First-principles data

| Compound | Space group | System | Method | Computed lowest direct bandgap [eV] |
|---|---|---|---|---|
| InGaSSe | P63mc | sheet, 2 layers | HSE06@PBE | 2.051 |